First-principles data

With PBEsol on HSE06 geometries, we obtain for S_N-Mn_Ga in wurtzite GaN (P6_3mc, No. 186) (charge +1, spin 2, about Cs symmetry) a net spin on all the Ga atoms of 0.15 electrons, a net spin on all the Mn atoms of 3.48 electrons, a net spin on all the N atoms of 0.28 electrons and a net spin on all the S atoms of 0.09 electrons.